Na₄B₃C₂₁ (No. 38); r²SCAN; theoretical density: 2.08 g/cc; ΔE vs. competing phases: 7 meV/atom; cohesive energy of the solid: 6.63 eV/atom; total density of states (TDOS) at EF: 0.09 per eV per atom
Zr7VNi8As8 (Pm), no spin; r²SCAN; theoretical density: 8.10 g/cc; cohesive energy of the solid: 5.24 eV/atom; total density of states (TDOS) at EF: 0.459 per eV per atom
Sr₃GeO₆ (No. 36); r²SCAN+rVV10; theoretical density: 4.77 g/cc; ΔE vs. competing phases: 68 meV/atom; cohesive energy of the solid: 5.25 eV/atom
Ti₁₅AuO₃₂ (No. 12); r²SCANh; theoretical density: 4.74 g/cc; ΔE vs. competing phases: 49 meV/atom